First-principles data

Si2N2O (Cmc21), Al on Si's site next to a vacancy of N, charge -1, spin 1/2, about C1 symmetry, nucleus: Si with 1 O at 1.65 Å and 2 N at 1.74 to 1.76 Å, with the most spin by PBEsol on HSE06 geometries (remark: the isotropic part lacks core polarization) → Fermi-contact hyperfine coupling a for silicon-29 -667 MHz, axial component b of the ²⁹Si hyperfine tensor (A∥ = a + 2b) -33.7 MHz
4H-SiC (P63mc), nitrogen–oxygen complex (N_i–O_i), 4H polytype, charge +2, spin 1/2, about Cs symmetry, nucleus: Si with 1 N at 1.68 Å, 1 O at 1.74 Å and 2 C at 1.77 Å, 1.68 Å from the atom with the most spin by PBEsol on HSE06 geometries (remark: the isotropic part lacks core polarization) → Fermi-contact hyperfine coupling a for silicon-29 11.9 MHz, axial component b of the ²⁹Si hyperfine tensor (A∥ = a + 2b) -0.29 MHz
α-quartz SiO2 (P3221), magnesium–phosphorus complex (Mg_Si–P_Si), charge 0, spin 1/2, about C1 symmetry, nucleus: Si with 4 O at 1.58 to 1.64 Å, 4.02 Å from the atom with the most spin by r²SCAN on HSE06 geometries (remark: HSE06, which gave the structure, may spread the hole too far; the isotropic part lacks core polarization) → Fermi-contact hyperfine coupling a for silicon-29 10.9 MHz, axial component b of the ²⁹Si hyperfine tensor (A∥ = a + 2b) -0.85 MHz
Si, scandium interstitial (Sc_i), charge +1, spin 1, about C3v symmetry, nucleus: Si with 4 Si at 2.34 to 2.45 Å and 1 Sc at 2.82 Å, 2.82 Å from the atom with the most spin, mean of 3 alike by r²SCAN on HSE06 geometries (remark: the ground state is unsure; the isotropic part lacks core polarization) → Fermi-contact hyperfine coupling a for silicon-29 -4.49 MHz, axial component b of the ²⁹Si hyperfine tensor (A∥ = a + 2b) -4.85 MHz
β-Si3N4 (P63/m), phosphorus atom occupying a silicon lattice site (P_Si), charge 0, spin 1/2, about C1 symmetry, nucleus: Si with 4 N at 1.73 Å, 4.9 Å from the atom with the most spin by PBEsol on HSE06 geometries (remark: this charge is never the stable one; the isotropic part lacks core polarization) → Fermi-contact hyperfine coupling a for silicon-29 -43.3 MHz, axial component b of the ²⁹Si hyperfine tensor (A∥ = a + 2b) -1.93 MHz
zinc-blende SiGe (F-43m), B on Si's site next to a vacancy of Si, an ordered alloy, charge -1, spin 1, about Cs symmetry, nucleus: Si with 4 Ge at 2.40 to 2.42 Å, 2.42 Å from the atom with the most spin, mean of 2 alike by DD-PBE0 on HSE06 geometries (remark: the isotropic part lacks core polarization) → Fermi-contact hyperfine coupling a for silicon-29 -12.6 MHz, axial component b of the ²⁹Si hyperfine tensor (A∥ = a + 2b) -2.92 MHz